{"compound": "K2TlCu2Cl6", "space_group": "P-1, #2", "method": "r²SCAN+rVV10", "cell volume per atom [Å3/atom]": 27}
{"compound": "Hf6PdSn", "space_group": "Pm-3, #200", "method": "DFT (r2SCAN)", "cell volume per atom [Å3/atom]": 21}